formula  case  theory  remark  result
Co(CO)$_{3}$ adsorbed on Si-terminated CoSi$_{2}$(111) precovered with 2.7 O per nm²  1.12 nm² cell  rev-vdW-DF2  this method missed its lab check on clean surfaces; the surface itself rearranges  formation energy relative to Co(s), CH$_{4}$(g), H$_{2}$O(g) and H$_{2}$(g) 4.19 eV
tetragonal (P42/nmc) HfO2 with In on 6.25% of the cation sites and compensating vacancies on 1.56% of the O sites  clamped to the polar phase's (111) plane at 0% biaxial strain, in its own lowest orientation, one quasi-random Hf30In2O63 cell  DFT (LDA)  not checked against measurements; the tetragonal cell is distorted, and is tetragonal only on average  average high-frequency dielectric constant ε$_{∞}$ 5.14